First-principles data

| formula | symmetry | case | functional | remark | result |
|---|---|---|---|---|---|
| zinc-blende BP | F-43m | neutral B vacancy, 32-atom cell, B-rich | DFT (PBEsol) | - | defect formation energy 3.90 eV |
| SnSiO4 (100) surface | P-42_1m, #113 | film 4.5 angstroms in thickness | PBE0@PBE | - | computed minimum direct band gap 5.298 eV |
| Ge9Si | I-4m2 | Al substituting for Ge (site 2 of 5), 1 in 27 | optB88-vdW | doubtful: it includes the strain energy of another functional's geometry | substitution energy E_sub 0.03 eV |
| ZrGeTe (100) surface | P4/nmm, #129 | film 15.5 angstroms in thickness | DFT (PBEsol) | - | mean NN distance 2.808 Å; z_max − z_min of the slab's atomic positions 13.80 Å; separation of the closest pair of atoms 2.642 Å |
| FeGe2 | I4/mcm | (101) surface, 9.4 Å film | DFT (PBEsol) | not the ground state | surface energy σ 1.29 J m⁻² |
| TaWGe2Si2 | - | (100)-oriented slab, thickness: approx. 8 Å, indexing: ordered cell, substitution: Pt for outermost Ge | r2SCAN+SOC | - | electronic DOS in a window of about ±0.2 eV centered on the Fermi energy 0.612 states/eV per atom |
| MgCd2SeTe2 (11-20) surface | P3m1, #156 | film 6.8 angstroms in thickness | DFT (PBE) | - | electron affinity 3.73 eV |
| Hf2TaC3 | Immm, #71 | - | DFT (r2SCAN) | - | electronic DOS in a window of about ±0.4 eV centered on the Fermi energy 0.206 states/eV per atom |
| BaPb3S4O12 | Pm, #6 | - | DFT (PBEsol) | - | enthalpy of formation -1.59 eV atom⁻¹ |
| Sr2RuNbO6 | I4/m, #87 | - | DFT (PBEsol) | - | a 5.577 Å; lattice constant c 7.948 Å |
| TaTiV2Si8 | C222, #21 | - | DFT (PBE) | - | enthalpy of formation -0.46 eV atom⁻¹ |
| Ni3Sn4 | C2/m, #12 | - | DFT-LDA | - | electronic DOS in a window of about ±0.2 eV centered on the Fermi energy 0.381 states/eV per atom |
| Zn5Se4Te | I-4m2, #119 | substitutional Sb on the Zn site (site 1 of 3), with 20% antimony | HSEsol | - | M_tot per cell 1 μB; maximum spin magnetic moment on a single atom 0.240 μB |
| marcasite FeTe2 | - | - | DFT-LDA | - | electronic DOS in a window of about ±0.2 eV centered on the Fermi energy 0.172 states/eV per atom |
| Ga4Te2SeS | P3m1 | Sb substituting for S, 1 in 4 | DFT-LDA | doubtful | M_tot per cell 0.001 μB; maximum spin magnetic moment on a single atom 0.000 μB |
| 2H-SiC (10-10) surface | P6_3mc, #186 | 13.4 Å slab, dangling bonds saturated with H | PBE+rVV10L | - | VBM depth below vacuum 4.95 eV |
| Mg5Se2Te3 | C2/m, #12 | substitutional Mn on the Mg site (site 3 of 3), 1/15 substitution | SevenNet-0 (machine-learned potential) | - | substitution energy E_sub 1.49 eV |
| WZrS3Te | - | two-dimensional crystal | DFT (r2SCAN) | - | electronic DOS in a window of about ±0.4 eV centered on the Fermi energy 0.485 states/eV per atom |
| InGaPSb | R3m, #160 | - | DFT (PBEsol) | - | mean atomic volume 27.1 Å3/atom |
| W3MoSe7Te | Cm, #8 | - | r2SCAN0 | - | computed maximum gap around the Fermi energy 2.099 eV; computed E_LUMO − E_HOMO 2.099 eV |
| BiSbI6 | P312, #149 | - | MACE-MPA-0+D3(BJ) (machine-learned potential) | - | min. optical phonon freq. at Γ (imag. as negative) 32.40 cm^-1 |
| Li2CdSnS4 | Pmn21 | - | DFT (PBEsol) | - | one-third of the trace of the high-frequency dielectric tensor 5.149; static refractive index n(0) averaged over directions 2.269 |
| Y3In2Al2GaN8 | Cm, #8 | substitutional Ca on the Y site (site 3 of 3), 1/6 substitution | PET-MAD-S 1.6+D3(BJ) (machine-learned potential) | - | substitution energy E_sub 2.13 eV |
| Fe2Ni3 | R-3m, #166 | - | MACE-MPA-0 (machine-learned potential) | - | isotropic shear modulus μ (Hill approximation) 71.62 GPa; Hill-averaged Young's modulus 189.7 GPa; Voigt-Reuss-Hill Poisson ratio ν_VRH 0.325 |